Calculated properties

Compound & Symmetry & Case & Functional & Work function [eV] \\
\hline
cubic Laves phase ZrNi$_{2}$ (331) & - & spin-paired calculation & DFT-r2SCAN & 3.87 \\
Mn2Pd2B & P4/mmm & (111) surface & DFT-r2SCAN & 4.27 \\
V$_{6}$SiC$_{3}$ (10$\bar{1}$) & P2$_{1}$/m & - & DFT-r2SCAN & 4.32 \\
HfMnSi (210) & Pnma & - & DFT-r2SCAN & 4.43 \\
SrCo5P3 & Cmcm & (001) surface & DFT-r2SCAN & 2.55 \\
Mn$_{2}$Pd$_{6}$B (201) & P4/mmm & - & DFT-r2SCAN & 4.75 \\
Th$_{2}$Fe$_{2}$In (111) & Cmmm & - & DFT-r2SCAN & 3.61 \\
TlSn$_{2}$Sb (100) & Pmmn & - & r2SCAN+rVV10 & 4.27 \\
Ti$_{5}$Mn$_{2}$Pd$_{3}$ (11$\bar{2}$0) & R$\bar{3}$m & - & DFT-r2SCAN & 4.21 \\
Cu$_{2}$AuSn (101) & Pmmn & - & DFT-r2SCAN & 4.40 \\
Hf$_{2}$MnIn (102) & P4/mmm & - & DFT-r2SCAN & 4.27 \\
FeAl2Si2 & C2/m & (001) surface & DFT-r2SCAN & 4.91 \\